Calculated properties

With r²SCAN, we obtain for interstitial Ir in 4H-SiC (space group P63mc) (4H polytype, charge +3, atom: Si with 4 C at 1.75 to 2.04 Å and 1 Ir at 2.20 Å, 2.2 Å from the defect) a net Bader charge on Si in the ground state of 2.66 e and a Si Bader charge variation ΔQ with respect to the perfect lattice of -0.07 e.